Calculated properties

ωB97M-V//ωB97X-D3(BJ) gives the gas-phase dissociation AlH2(tBu)⁻ → AlH2⁻ + tBu (remark: not checked against measurements) a ΔE_diss(0 K) of 2.12 eV.
rev-vdW-DF2 gives *NH2 + *O → *NH + *OH on Cu(111) (remark: not checked against measurements) a reaction energy with each species adsorbed separately of -0.15 eV.
DFT-LDA predicts that vacancy-containing BaTiO3 perovskite (1 Ba-site and 1 O-site vacancy in 8 formula units) (lowest arrangement found, stress-free, space group Cm, pseudocubic axes a ≤ b ≤ c, single domain at 0 K and fixed strain) (remark: the same calculation in r2SCAN+rVV10 missed its lab check; the cell is polar, so this may be a frozen ferroelectric's response) has an average total (electronic + ionic) dielectric constant of 108, a zero-frequency relative permittivity along a of 146, a static permittivity ε_b of 146 and a c-axis static κ of 32.0.
rev-vdW-DF2 predicts that C2 adsorbed on Mo(110) with an O precoverage of 14.3 nm⁻² (1.12 nm² cell) (remark: the surface itself rearranges; the layer rearranges into a higher form than its reference, and a lower one may exist; an adsorbed atom has sunk below the surface; the search may have missed a lower arrangement of the layer) has a net atoms-in-molecules (AIM) charge of the adsorbate of -2.17 e, an adsorption-induced work function change of -0.48 eV and a harmonic ν_max of the adsorbate of 810 1/cm.
r2SCAN meta-GGA predicts that an O atom (bonded to 3 In and 1 Zn; 3.52 Å from the defect) at interstitial H (charge +1; as a hydroxyl; nearest metals Zn at 2.2 Å, Ga at 2.4 Å, Zn at 2.6 Å, Zn at 2.7 Å and In at 2.7 Å) in InGaZnO4 quenched into the amorphous state at 270 K ps⁻¹ (remark: such values missed their lab check; a learned potential made the glass) has a ¹⁷O quadrupolar coupling constant C_Q of -1.81 MHz and an asymmetry parameter η of the electric field gradient tensor of 0.62.
RPBE ΔSCF on r2SCAN+rVV10 geometries gives a surface Ru atom (bonded to 6 Al and 4 Ru, and to N of the adsorbate; 0.2 Å above the adsorbate-free surface's top heavy atom; one of 2 alike) beside intact adsorbed SiH(NMe2)3 on bare (110) face of RuAl (coverage 1.00 per nm²) (remark: its lab check passed, but had no case like this; at best metastable, as a reacted form is lower) a Ru 3d5/2 BE shift from the substrate signal of 0.14 eV.
transition-state theory on HSE06-D3(BJ)//r2SCAN+rVV10 gives HfCl4 adsorbed on a full inhibitor layer of 3-hexyne (bound by hexyne + H* → C6H11*; 2.5 per nm²), less one molecule per cell, on non-crystalline HfO2 with 6.7 surface OH groups per square nanometer (1.19 nm² cell) (remark: not checked against measurements; one patch of a glass that a learned potential made; with estimated vibrations) an E_a(molecular desorption, 250 °C) in the Arrhenius rate law of 2.01 eV, a log10(k_des/s⁻¹) for molecular desorption at 150 °C of -6.3, a log10(k_des/s⁻¹) for molecular desorption at 250 °C of -1.7 and a log10(k_des/s⁻¹) for molecular desorption at 350 °C of 1.4.
HISS predicts that an O vacancy adjacent to the Si(001)/SiO2 interface in model 2 (1.4 Å into the amorphous SiO2 from interface 1, at a site bonded to 2 Si) (remark: one site in one model; shallow levels aren't counted) has a Fermi-level-independent charge state within the band gap of Si of 0.00 e.
RPBE-D3//r2SCAN+rVV10 predicts that β-Si3N4(0001) with 6.0 Cl and 6.0 NH per nm² and adsorbed HF (coverage 0.67 per nm², reacted: split into F (on Si) and HCl (with Cl from the surface, unbound), 1 F-H bond opened) (remark: not checked against measurements; other products may be lower) has an adsorption energy of the reacted state relative to the gas-phase molecule (negative if exothermic) of -0.65 eV.
transition-state theory on rev-vdW-DF2//r2SCAN+rVV10 predicts that the reaction BuCCH → C6H9* + H* (by C-H scission, on the surface's metal atoms; BuCCH = 1-hexyne) on bare (100) face of TiN (1.16 nm² cell, gas at 10 Pa) (remark: this method missed its lab check on sticking probabilities) has an Arrhenius activation energy of the surface reaction starting from the adsorbed state at 250 °C of 1.00 eV, a log10 of the first-order rate constant for reaction of the adsorbed species, in s⁻¹, at 250 °C of 4.4, a log10 k_r (reverse reaction, k_r in s⁻¹) at 250 °C of 7.9 and a log10 of the reaction probability at 250 °C of -7.3.
BEEF-vdW on rescaled rev-vdW-DF2 geometries gives Ta in place of one Rh atom 1.8 Å below the Rh(100) surface (remark: the same calculation in rev-vdW-DF2 missed its lab check on pure metals) a substitution energy E_sub (Ta on the Rh site, elemental solid reference states) of -2.39 eV and a segregation energy E_seg with respect to the same type of site at a depth of 3.7 Å (negative if this site is favoured) of -0.51 eV.
ωB97M-V//ωB97X-D3(BJ) gives gaseous Ir(CO)4 (name: tetracarbonyliridium) an Ir 5d character of the added electron's orbital in the geometry-optimised anion of 40 %, a C 2p character of the added electron's orbital in the geometry-optimised anion of 26 %, an O 2p character of the added electron's orbital in the geometry-optimised anion of 16 %, a C 2s character of the added electron's orbital in the geometry-optimised anion of 12 %, a fraction of the relaxed anion's excess-electron orbital outside the occupied free-atom shells of 6 % and an rms radius of the anion orbital holding the extra electron after geometry relaxation of 1.9 Å.
r2SCAN-D4//ωB97X-D3(BJ) predicts that the gas-phase dissociative electron attachment e⁻ + TeMe(NCO) → Te(NCO)⁻ + CH3 (remark: not checked against measurements) has a 0 K thermochemical threshold energy of -0.28 eV.
ωB97M-V//r2SCAN+rVV10 with a CCSD(T) cluster correction gives the reaction Si2H6(g) + H* → SiH3* + SiH4(g) (exchange with a surface group; the molecule's Si atom gives one of its own H atoms to the leaving group, and takes the surface's) at a surface Si atom on H-covered Si(110) (1.25 nm² cell) (remark: not checked against measurements) an E_ads before reaction (negative = bound) of -0.27 eV, an overall reaction energy, from separated reactants to separated products of -0.26 eV, an E(adsorbed products) − E(separated reactants), before desorption of -0.45 eV and a desorption energy of the gaseous product of 0.19 eV.
harmonic transition-state theory on r2SCAN+rVV10//rev-vdW-DF2 predicts that the reaction Al(dmap)I* → Al(dmap)* + I* on Al/Ni-terminated NiAl(110) (dmap: 1-dimethylamino-2-propoxide) (remark: the same calculation in rev-vdW-DF2 missed its lab check on barriers) has a log10 of the forward rate constant in s⁻¹ at 200 °C of 9.1, a log10 of the forward rate constant in s⁻¹ at 300 °C of 9.8, a log10 of the forward rate constant in s⁻¹ at 400 °C of 10.2 and a 300 °C reverse rate constant per site at unit coverages, log10(k/s⁻¹) of 10.2.
rev-vdW-DF2 gives cobalt (0001) substrate carrying an adsorbed layer of atomic iodine (0.85 nm² cell) (remark: not checked against measurements) an E_f per adsorbate at 8.2 nm⁻² (average, referenced to I2(g)) of -1.61 eV.
PBEsol on HSE06 geometries predicts that P on Al's site in wurtzite AlN (P63mc) (charge -3, spin 1/2, about C1 symmetry, nucleus: P with 1 N at 1.81 Å and 3 Al at 2.43 to 2.55 Å, part of the defect and with the most spin) (remark: this charge is never the stable one; the isotropic part lacks core polarization; in a test radical the isotropic part was over 25% off the all-electron value) has an isotropic ³¹P hyperfine coupling constant of 419 MHz and an anisotropic part of the ³¹P hyperfine tensor, (A∥ − a_iso)/2 of 193 MHz.
RPBE on r2SCAN+rVV10 geometries predicts that Na adatom on free-standing graphene with a divacancy (remark: the same calculation in r2SCAN+rVV10 missed its lab check) has a binding strength at the deepest site, measured from the isolated atom (positive if bound) of 1.51 eV, an E_TS − E_free atom for penetration through the sheet of 3.48 eV, a most favorable site energy, adatom on the perfect sheet as reference of -1.07 eV and an energy of the penetration transition state referenced to the adatom on the pristine sheet of 3.92 eV.
r2SCAN+rVV10 predicts that P42/nmc-phase ZrO2 whose cation sites are 6.25% Y and whose O sites are 1.56% vacant, the vacancies compensating the dopant (stress-free, one quasi-random Zr30Y2O63 cell) (remark: not checked against measurements) has a bulk modulus K (VRH) of 193 GPa and a Hill average of the shear modulus, μ_H of 78 GPa.
DFT-LDA gives Al0.67Sc0.33N (wurtzite), La content 8.33% of cation sites ((0001) film at -3% biaxial strain, one quasi-random Al28Sc16La4N48 cell, single domain) (remark: the same calculation in r2SCAN+rVV10 missed its lab check) a piezoelectric strain coefficient d33,f of a clamped thin film, normal to the film plane of 7.96 pm/V.
HISS gives a Si dangling bond (backed by one Ge, one O and one Si) near the interface of HfO2/SiO2 on Si0.75Ge0.25(001) strained to Si (0.6 Å into the Si0.75Ge0.25 from interface 1, the upper (001) face of Si0.75Ge0.25 against SiO2, total charge 0, reaction: Si-F + H2O → Si-OH + HF) (remark: one path at one site in one model; the molecule starts bonded to another atom; not checked against measurements) an energy of the initial state with respect to a lone neutral passivated site and a free H2O molecule of -1.59 eV.
LC-ωPBE-D3(BJ)/SMD//B3LYP-D4 with no outer waters and a literature proton hydration energy gives the aqueous equilibrium [Hf(OH)2(H2O)6]²⁺ + NO3⁻ + H⁺ ⇌ [Hf(NO3)(OH)(H2O)5]²⁺ + 2 H2O (ligand, in any protonation state: nitrate) (remark: not checked against measurements, and ωB97M-V/SMD's mean absolute error on binding constants is 8.1 log units) a logarithm of the equilibrium constant (log_10 K) at 25 °C of 4.1.
LAK on r2SCAN geometries gives an O atom (bonded to 3 Ga; 3.66 Å from the defect) at interstitial H (charge -1; as H on metal; nearest metals In at 1.8 Å, Ga at 1.8 Å, Zn at 2.8 Å, Ga at 3.0 Å and In at 3.1 Å) in amorphous In-Ga-Zn oxide (In:Ga:Zn = 2:3:1) (remark: such values missed their lab check; a learned potential made the glass; usually not the lowest form at this charge) a ¹⁷O quadrupolar coupling constant C_Q of 4.76 MHz.
rev-vdW-DF2 predicts that atomic N adsorbed on bare Ru(0001) (coverage 0.99 per nm²) has a shortest interfacial N-Ru bond, adsorbate N to substrate Ru of 1.92 Å.